First-principles data

* Mg-Au compound MgAu6 [P4/mmm], Li-for-Au substitution (Li_Au) (8-fold site), 1/24 substitution: PET-OMat-S (machine-learned potential) energy of substitution -0.90 eV
* La-Ag-Al compound LaAg3Al2 [P6/mmm], Pb-for-Al substitution (Pb_Al), 1/12 substitution: hybrid DFT (HSE06) energy of substitution 0.85 eV